First-principles data

ordered Ta1.5Nb1.5S2 in Amm2
functional: r2SCAN+D3(BJ)
remark: doubtful
electronic density of states near the Fermi level (within about 0.4 eV): 0.467 states/eV per atom

Mn3FeRu2Ni3Ga3 in Imm2
functional: SCAN+rVV10
electronic density of states near the Fermi level (within about 0.4 eV): 0.508 states/eV per atom
spin polarisation in the vicinity of the Fermi level: 64.98 %
maximum spin magnetic moment on a single atom: 3.408 Bohr magnetons

TaPd3Si2 in P4/mmm
functional: DFT (PBEsol)
electronic density of states near the Fermi level (within about 0.4 eV): 0.614 states/eV per atom
highest zone-center phonon frequency of the computed cell: 292.1 cm⁻¹

Zr3TiSe2Te6 in P2/m, (001)-plane biaxial strain: +1%
functional: HSE06+D3(BJ)
electronic density of states near the Fermi level (within about 0.4 eV): 0.216 states/eV per atom
strain-induced change in total energy: 1.478 meV atom⁻¹
mean in-plane stress σ_∥ (positive = tensile): 0.905 GPa

PtNiCuRu in Pmmm
functional: DFT (PBEsol)
electronic density of states near the Fermi level (within about 0.4 eV): 1.497 states/eV per atom
highest zone-center phonon frequency of the computed cell: 282.1 cm⁻¹

Ir2Rh2Cu in Cm
functional: DFT (r2SCAN)
electronic density of states near the Fermi level (within about 0.4 eV): 1.011 states/eV per atom
highest zone-center phonon frequency of the computed cell: 222.9 cm⁻¹

ScTi2InN in P4/mmm
functional: DFT (r2SCAN)
electronic density of states near the Fermi level (within about 0.4 eV): 0.820 states/eV per atom

TiTe2 in Pbcn
functional: DFT (PBEsol)
electronic density of states near the Fermi level (within about 0.4 eV): 0.619 states/eV per atom
highest zone-center phonon frequency of the computed cell: 286.1 cm⁻¹

Sr4IrRu in P4/mmm
functional: LAK
electronic density of states near the Fermi level (within about 0.4 eV): 0.736 states/eV per atom

ordered Ta0.75Nb0.25Se2 in R-3m
functional: HSE06+D3(BJ)
electronic density of states near the Fermi level (within about 0.4 eV): 0.396 states/eV per atom

ordered WGe0.5Si1.5 in P4/mmm
functional: DFT-LDA
electronic density of states near the Fermi level (within about 0.4 eV): 0.167 states/eV per atom

Mo2Pd5Ir in Amm2
functional: DFT (PBEsol)
electronic density of states near the Fermi level (within about 0.4 eV): 0.834 states/eV per atom
Hill-averaged shear modulus G_H: 97.07 GPa
Young's modulus (Voigt–Reuss–Hill average): 258.6 GPa
highest zone-center phonon frequency of the computed cell: 233.2 cm⁻¹
mixing energy relative to MoIr3 and MoPd3 in the P63/mmc structure: 13.36 meV atom⁻¹
isotropic Poisson ratio (VRH): 0.332